| compound | space group | case | functional | density of states N(E) averaged over approximately E<sub>F</sub> ± 0.2 eV [states/eV per atom] |
|---|---|---|---|---|
| LaPdAuIn | R3m | (11-20) surface, 9.4 Å film | DFT-r2SCAN | 0.579 |